DFT results

| compound | space group | functional | result |
|---|---|---|---|
| K2AgAs | Cmcm | r2SCAN+rVV10 | field gradient Vzz (As) -6.84 ×10²¹ V/m²; field gradient's asymmetry (As) 0.72; quadrupole coupling size (As) 51.4 MHz; highest NQR line (As) 27.8 MHz |
| Ag5Zn2In2 | P-1 | r2SCAN | field gradient Vzz (Zn) -0.88 ×10²¹ V/m²; field gradient's asymmetry (Zn) 0.36; quadrupole coupling size (Zn) 2.60 MHz; highest NQR line (Zn) 0.761 MHz; field gradient Vzz (In) -2.87 ×10²¹ V/m²; field gradient's asymmetry (In) 0.77 |